Simulation summary

The reaction O-H* + InMe3 → O-InMe2* + CH4 (first ligand exchange) on hydroxylated MgO(111), with 13.1 bridging OH per nm² (0.91 nm² cell) was studied in r2SCAN+rVV10 (remark: charges from the smooth valence density), where its transition-state Bader charge of the reacting indium atom equals 1.49 e and its transition-state Bader charge of the reacting carbon atom equals -0.37 e.

Within r2SCAN+rVV10, the reaction AsH3(g) + Cl* → AsH2* + HCl(g) (exchange with a surface group; the molecule's H atom bonds to the surface group's Cl atom, and the rest of the molecule stays on the surface) at a surface In atom on otherwise clean InP(001) with the (2×4) mixed-dimer reconstruction (a neighbouring P bears H, 2.77 nm² cell) is found to have a transition-state Bader charge of the reacting In atom of 0.54 e, a transition-state Bader charge of the reacting Cl atom of -0.48 e, a transition-state Bader charge of the reacting As atom of 0.20 e and a transition-state Bader charge of the reacting H atom of 0.31 e.

Within r2SCAN+rVV10, the reaction NH3(g) + CH3* → NH2* + CH4(g) (exchange with a surface group; the molecule's H atom bonds to the surface group's C atom, and the rest of the molecule stays on the surface) at a surface In atom next to Ga on otherwise H-terminated GaN(0001) (H on three top atoms in four, a neighbouring Ga bears H, 1.05 nm² cell) is found to have a transition-state Bader charge of the reacting In atom of 1.60 e, a transition-state Bader charge of the reacting C atom of -0.41 e, a transition-state Bader charge of the reacting N atom of -1.26 e and a transition-state Bader charge of the reacting H atom of 0.33 e.

The ligand transfer F* + SiHCl(CH3)2 → Cl* + SiHF(CH3)2, which hands Cl to a top In atom (originally bonded to 3 O and 3 F) on fluorinated bixbyite In2O3(111) with 3.4 F/nm² (1.78 nm² cell) was studied in r2SCAN+rVV10, where its transition-state Bader charge of the reacting In atom equals 2.01 e, its transition-state Bader charge of the reacting F atom equals -0.86 e, its transition-state Bader charge of the reacting Si atom equals 2.91 e and its transition-state Bader charge of the reacting Cl atom equals -0.66 e.